HSE12s run on Hf2Si, (10-10) film, about 12 Å thick, with Zr for the outermost Hf finished: work function φ = 3.73 eV